Simulation summary

* HfZrO4 (Pc, monoclinic), Y at the Hf position complexed with Al at the Zr position (YHf–AlZr), polar orthorhombic phase, alternating Hf/Zr (001) layers, charge state 0: DFT (r2SCAN) (remark: such values missed their lab check) O 1s initial-state CLS (binding-energy scale, perfect-crystal reference) of one atom at a distance of 4.0 Å from the defect centre -0.15 eV
* A-La2O3, Zr at the La position complexed with Sr at the La position (ZrLa–SrLa), defect charge of 0: DFT (r2SCAN) (remark: such values missed their lab check) O 1s initial-state CLS (binding-energy scale, perfect-crystal reference) of one atom at a distance of 4.1 Å from the defect centre 0.21 eV, O 1s initial-state CLS (binding-energy scale, perfect-crystal reference) of one atom at a distance of 4.7 Å from the defect centre -0.06 eV, O 1s initial-state CLS (binding-energy scale, perfect-crystal reference) of one atom at a distance of 5.2 Å from the defect centre 0.09 eV
* c-In2O3, O self-interstitial complexed with Mo at the In position (O_i–Mo_In), q = +3, 6-fold coordinated In site, host In–O bond lengths 2.13–2.23 Å: DFT (r2SCAN) (remark: such values missed their lab check) O 1s initial-state CLS (binding-energy scale, perfect-crystal reference) of one atom at a distance of 2.9 Å from the defect centre 1.87 eV, O 1s initial-state CLS (binding-energy scale, perfect-crystal reference) of one atom at a distance of 3.5 Å from the defect centre 1.01 eV, initial-state O 1s BE shift vs. pristine bulk (one atom at 3.6 Å from the defect center, lower-valued of 2 distinct environments there) 0.85 eV, O 1s BE shift vs. defect-free bulk in the initial-state approximation (single atom 3.6 Å from the defect centre, higher-valued of 2 environments at this distance) 0.91 eV, O 1s initial-state CLS (binding-energy scale, perfect-crystal reference) of one atom at a distance of 4.0 Å from the defect centre 1.12 eV
* baddeleyite-type HfO2, Ti at the Hf position complexed with In at the Hf position (TiHf–InHf), defect charge of -1: DFT (r2SCAN) (remark: such values missed their lab check) O 1s initial-state CLS (binding-energy scale, perfect-crystal reference) of one atom at a distance of 3.0 Å from the defect centre -0.37 eV, O 1s initial-state CLS (binding-energy scale, perfect-crystal reference) of one atom at a distance of 3.1 Å from the defect centre -0.43 eV, O 1s initial-state CLS (binding-energy scale, perfect-crystal reference) of one atom at a distance of 3.2 Å from the defect centre -0.18 eV, O 1s initial-state CLS (binding-energy scale, perfect-crystal reference) of one atom at a distance of 3.6 Å from the defect centre -0.18 eV, O 1s initial-state CLS (binding-energy scale, perfect-crystal reference) of one atom at a distance of 3.9 Å from the defect centre -0.48 eV, initial-state O 1s BE shift vs. pristine bulk (one atom at 4.1 Å from the defect center, lower-valued of 2 distinct environments there) -0.43 eV
* monoclinic ZrO2 (P21/c, monoclinic), Y at the Zr position complexed with Mg at the Zr position (YZr–MgZr), defect charge of -1: DFT (r2SCAN) (remark: such values missed their lab check) O 1s initial-state CLS (binding-energy scale, perfect-crystal reference) of one atom at a distance of 1.4 Å from the defect centre -0.76 eV, O 1s initial-state CLS (binding-energy scale, perfect-crystal reference) of one atom at a distance of 1.7 Å from the defect centre 1.81 eV, O 1s initial-state CLS (binding-energy scale, perfect-crystal reference) of one atom at a distance of 2.5 Å from the defect centre -0.47 eV, O 1s initial-state CLS (binding-energy scale, perfect-crystal reference) of one atom at a distance of 2.7 Å from the defect centre -0.59 eV, initial-state ΔBE(O 1s) w.r.t. perfect crystal (one atom at r = 2.9 Å from defect center, 3rd highest value of 3 site types at this r) -0.50 eV, oxygen 1s initial-state chemical shift in binding energy, referenced to the perfect lattice, for the atom with the 2nd highest value among 3 distinct kinds lying 2.9 Å from the centre of the defect -0.27 eV
* cubic Y2O3 (Ia-3), F on O's site next to Si on Y's site, charge +2, on the Y site with 6 O at 2.25 to 2.33 Å: DFT (r2SCAN) (remark: such values missed their lab check) O 1s initial-state CLS (binding-energy scale, perfect-crystal reference) of one atom at a distance of 1.8 Å from the defect centre 1.12 eV, initial-state O 1s BE shift vs. pristine bulk (one atom at 1.9 Å from the defect center, lower-valued of 2 distinct environments there) 1.12 eV, O 1s BE shift vs. defect-free bulk in the initial-state approximation (single atom 1.9 Å from the defect centre, higher-valued of 2 environments at this distance) 1.32 eV, O 1s initial-state CLS (binding-energy scale, perfect-crystal reference) of one atom at a distance of 3.2 Å from the defect centre 1.28 eV, O 1s initial-state CLS (binding-energy scale, perfect-crystal reference) of one atom at a distance of 3.4 Å from the defect centre 0.53 eV, initial-state O 1s BE shift vs. pristine bulk (one atom at 3.6 Å from the defect center, lower-valued of 2 distinct environments there) -0.12 eV
* beta-Ga2O3 (C2/m), N on O's site next to Zr on Ga's site, charge 0, on the O site with 4 Ga at 1.87 to 2.07 Å and the Ga site with 6 O at 1.94 to 2.07 Å: DFT (r2SCAN) (remark: such values missed their lab check) O 1s BE shift vs. defect-free bulk in the initial-state approximation (single atom 3.1 Å from the defect centre, higher-valued of 2 environments at this distance) 0.05 eV, average change in oxygen 1s binding energy from its perfect-crystal value for 2 atoms 3.8 Å from the defect center (initial-state approximation) -0.15 eV, O 1s initial-state CLS (binding-energy scale, perfect-crystal reference) of one atom at a distance of 4.0 Å from the defect centre -0.15 eV, O 1s initial-state CLS (binding-energy scale, perfect-crystal reference) of one atom at a distance of 4.1 Å from the defect centre 0.24 eV
* bixbyite Sc2O3, Zr at the Sc position complexed with N at the O position (ZrSc–NO), q = -2, 6-fold coordinated Sc site, host Sc–O bond lengths 2.08–2.16 Å: DFT (r2SCAN) (remark: such values missed their lab check) O 1s initial-state CLS (binding-energy scale, perfect-crystal reference) of one atom at a distance of 2.2 Å from the defect centre -0.42 eV, O 1s initial-state CLS (binding-energy scale, perfect-crystal reference) of one atom at a distance of 2.3 Å from the defect centre -0.35 eV, O 1s initial-state CLS (binding-energy scale, perfect-crystal reference) of one atom at a distance of 2.4 Å from the defect centre -0.54 eV, O 1s initial-state CLS (binding-energy scale, perfect-crystal reference) of one atom at a distance of 2.8 Å from the defect centre -0.28 eV, O 1s initial-state CLS (binding-energy scale, perfect-crystal reference) of one atom at a distance of 3.2 Å from the defect centre -0.34 eV, O 1s initial-state CLS (binding-energy scale, perfect-crystal reference) of one atom at a distance of 3.3 Å from the defect centre -0.42 eV
* zircon (ZrSiO4), N at the O position complexed with F at the O position (NO–FO), defect charge of 0: DFT (r2SCAN) (remark: such values missed their lab check) average change in oxygen 1s binding energy from its perfect-crystal value for 2 atoms 3.9 Å from the defect center (initial-state approximation) -0.11 eV, O 1s initial-state CLS (binding-energy scale, perfect-crystal reference) of one atom at a distance of 4.1 Å from the defect centre -0.11 eV, O 1s initial-state CLS (binding-energy scale, perfect-crystal reference) of one atom at a distance of 5.1 Å from the defect centre 0.13 eV, O 1s initial-state CLS (binding-energy scale, perfect-crystal reference) of one atom at a distance of 5.4 Å from the defect centre 0.32 eV, O 1s initial-state CLS (binding-energy scale, perfect-crystal reference) of one atom at a distance of 5.5 Å from the defect centre -0.25 eV
* α-quartz SiO2, Zr at the Si position complexed with S at the O position (ZrSi–SO), defect charge of +2: DFT (r2SCAN) (remark: such values missed their lab check) O 1s initial-state CLS (binding-energy scale, perfect-crystal reference) of one atom at a distance of 3.5 Å from the defect centre 3.11 eV, O 1s initial-state CLS (binding-energy scale, perfect-crystal reference) of one atom at a distance of 3.6 Å from the defect centre 1.49 eV, O 1s initial-state CLS (binding-energy scale, perfect-crystal reference) of one atom at a distance of 3.7 Å from the defect centre 1.27 eV, O 1s initial-state CLS (binding-energy scale, perfect-crystal reference) of one atom at a distance of 3.9 Å from the defect centre 1.57 eV, O 1s initial-state CLS (binding-energy scale, perfect-crystal reference) of one atom at a distance of 4.0 Å from the defect centre 3.02 eV, initial-state O 1s BE shift vs. pristine bulk (one atom at 4.1 Å from the defect center, lower-valued of 2 distinct environments there) 1.02 eV
* α-Al2O3, Si at the Al position complexed with N at the O position (SiAl–NO), defect charge of -2: DFT (r2SCAN) (remark: such values missed their lab check) average change in oxygen 1s binding energy from its perfect-crystal value for 2 atoms 2.0 Å from the defect center (initial-state approximation) 0.00 eV, initial-state O 1s BE shift vs. pristine bulk (one atom at 2.6 Å from the defect center, lower-valued of 2 distinct environments there) -2.01 eV, O 1s BE shift vs. defect-free bulk in the initial-state approximation (single atom 2.6 Å from the defect centre, higher-valued of 2 environments at this distance) -1.92 eV, average initial-state O 1s core-level shift (CLS, binding-energy scale) from pristine bulk for 2 atoms in the shell 2.9 Å from the defect center, lower in value of the shell's 2 environments -1.12 eV, O 1s BE shift vs. defect-free bulk in the initial-state approximation (single atom 2.9 Å from the defect centre, higher-valued of 2 environments at this distance) -0.92 eV, O 1s initial-state CLS (binding-energy scale, perfect-crystal reference) of one atom at a distance of 3.0 Å from the defect centre -1.82 eV
* hexagonal GeO2, Y at the Ge position complexed with F at the O position (YGe–FO), defect charge of 0: DFT (r2SCAN) (remark: such values missed their lab check) O 1s initial-state CLS (binding-energy scale, perfect-crystal reference) of one atom at a distance of 2.5 Å from the defect centre -1.46 eV, Ge 2p initial-state CLS (binding-energy scale, perfect-crystal reference) of one atom at a distance of 2.7 Å from the defect centre 0.82 eV, O 1s initial-state CLS (binding-energy scale, perfect-crystal reference) of one atom at a distance of 2.7 Å from the defect centre -1.41 eV, O 1s initial-state CLS (binding-energy scale, perfect-crystal reference) of one atom at a distance of 2.8 Å from the defect centre -1.42 eV, O 1s initial-state CLS (binding-energy scale, perfect-crystal reference) of one atom at a distance of 2.9 Å from the defect centre 0.35 eV, O 1s initial-state CLS (binding-energy scale, perfect-crystal reference) of one atom at a distance of 3.1 Å from the defect centre 0.50 eV
* hafnon (HfSiO4), missing O atom complexed with F at the O position (VO–FO), defect charge of -1: DFT (r2SCAN) (remark: such values missed their lab check) average change in oxygen 1s binding energy from its perfect-crystal value for 2 atoms 3.9 Å from the defect center (initial-state approximation) -0.20 eV, O 1s initial-state CLS (binding-energy scale, perfect-crystal reference) of one atom at a distance of 4.0 Å from the defect centre -0.20 eV, Si 2p initial-state CLS (binding-energy scale, perfect-crystal reference) of one atom at a distance of 4.0 Å from the defect centre -0.57 eV, average change in oxygen 1s binding energy from its perfect-crystal value for 2 atoms 4.2 Å from the defect center (initial-state approximation) -0.69 eV, O 1s initial-state CLS (binding-energy scale, perfect-crystal reference) of one atom at a distance of 4.4 Å from the defect centre -0.50 eV, O 1s initial-state CLS (binding-energy scale, perfect-crystal reference) of one atom at a distance of 5.8 Å from the defect centre -0.86 eV